Computed values

Within DD-RSH-CAM, germanium at the arsenic position (Ge_As) in tetragonal ordered AlSb0.5As0.5 [No. 115] (ordered alloy) is found to have a Ge–Al nearest-neighbour bond length for charge 0 of 2.46 angstrom and a germanium displacement from the lattice site in the 0 charge state of 0.03 angstrom.
Germanium at the arsenic position (Ge_As) in cubic ordered AlSb0.125As0.875 [No. 216] (ordered alloy, 24g, Al×4 at 2.47 Å on average) was studied in DFT-HSE06 (remark: this charge state isn't settled), where its Ge–Al nearest-neighbour bond length for charge +1 equals 2.47 angstrom and its germanium displacement from the lattice site in the +1 charge state equals 0.21 angstrom.